Computed values

Compound  Space group  Case  Theory  Result
W2CoGa  Fm-3m  cell parameters taken from Fe2CoGa  DFT (PBE)  average distance from each atom to its closest neighbor 2.496 angstrom; mean bond length between the W site and its 8 nearest neighbours 2.496 angstrom
BaPbTi2O6  Cm  cell parameters taken from BaPbZr2O6  r2SCAN meta-GGA  average distance from each atom to its closest neighbor 1.983 angstrom; mean bond length between the Ti site and its 6 nearest neighbours 2.121 angstrom
ordered Ta0.5Nb0.5SbO5  Pm  biaxially strained by +1.5% in the (100) plane, cell otherwise fixed  DFT (PBEsol)  average distance from each atom to its closest neighbor 1.938 angstrom; shortest O nearest-neighbour distance 1.865 angstrom; largest O–ligand distance in the first coordination shell 2.241 angstrom
WMo3Se6Te2  P3m1  +2% uniaxial strain along [1-100], other dimensions held  rev-vdW-DF2  average distance from each atom to its closest neighbor 2.579 angstrom; shortest Se nearest-neighbour distance 2.545 angstrom; largest Se–ligand distance in the first coordination shell 2.575 angstrom
SbSI  Pnma  +4.5% shear strain between [010] and [100]  PBE+D3(BJ)  average distance from each atom to its closest neighbor 2.703 angstrom; shortest I nearest-neighbour distance 3.099 angstrom; largest I–ligand distance in the first coordination shell 3.142 angstrom
cristobalite-type BAsO4  I-4  +1.5% biaxial strain in the (110) plane, other dimensions held  DFT (PBEsol)  average distance from each atom to its closest neighbor 1.516 angstrom; shortest O nearest-neighbour distance 1.476 angstrom; largest O–ligand distance in the first coordination shell 1.476 angstrom
antimony telluride  -  atomically thin sheet  DFT (PBEsol)  average distance from each atom to its closest neighbor 3.010 angstrom; vertical distance between the top and bottom atoms 7.335 angstrom; cell parameter a 4.235 angstrom; mean bond length between the Sb site and its 6 nearest neighbours 3.058 angstrom
monoclinic HfO2  P21/c  +2% biaxial strain in the (001) plane, other dimensions held  DFT (PBE)  average distance from each atom to its closest neighbor 2.104 angstrom; shortest Hf nearest-neighbour distance 2.071 angstrom; largest Hf–ligand distance in the first coordination shell 2.329 angstrom
MgBiVO5  P2_1/c  biaxially strained by +2.4% in the (001) plane, cell otherwise fixed  DFT (PBEsol)  average distance from each atom to its closest neighbor 1.861 angstrom; shortest V nearest-neighbour distance 1.688 angstrom; largest V–ligand distance in the first coordination shell 1.743 angstrom
molybdenum disulfide  -  atomically thin sheet, under an in-plane biaxial strain of +2.4%  r2SCAN meta-GGA  average distance from each atom to its closest neighbor 2.425 angstrom; vertical distance between the top and bottom atoms 3.059 angstrom; shortest S nearest-neighbour distance 2.425 angstrom; largest S–ligand distance in the first coordination shell 2.425 angstrom
ordered Ta0.6Nb0.4N  Amm2  biaxially strained by +1% in the (001) plane, cell otherwise fixed  r2SCAN meta-GGA  average distance from each atom to its closest neighbor 2.232 angstrom; shortest Nb nearest-neighbour distance 2.253 angstrom; largest Nb–ligand distance in the first coordination shell 2.262 angstrom
Bi2SeTe2  -  atomically thin sheet  DFT (PBEsol)  average distance from each atom to its closest neighbor 3.037 angstrom; vertical distance between the top and bottom atoms 7.204 angstrom; cell parameter a 4.263 angstrom; mean bond length between the Bi site and its 6 nearest neighbours 3.050 angstrom
1T-NiTe2  P-3m1  +1.5% biaxial strain in the (10-10) plane, other dimensions held  PBE+D3(BJ)  average distance from each atom to its closest neighbor 2.586 angstrom; shortest Te nearest-neighbour distance 2.586 angstrom; largest Te–ligand distance in the first coordination shell 2.591 angstrom
CsPd2F5  Imma  biaxially strained by +2.25% in the (001) plane, cell otherwise fixed  DFT (PBE)  average distance from each atom to its closest neighbor 2.225 angstrom; shortest Cs nearest-neighbour distance 3.214 angstrom; largest Cs–ligand distance in the first coordination shell 3.340 angstrom
ordered AgCl0.5Br0.5  Amm2  cell parameters taken from In2ClBr  DFT (PBEsol)  average distance from each atom to its closest neighbor 2.551 angstrom; average Ag-site bond length (first coordination sphere) 3.342 angstrom
RhCo6Ni5  P3m1  +1.6% uniaxial strain along [0001], other dimensions held  DFT (PBE)  average distance from each atom to its closest neighbor 2.494 angstrom; shortest Rh nearest-neighbour distance 2.531 angstrom; largest Rh–ligand distance in the first coordination shell 2.657 angstrom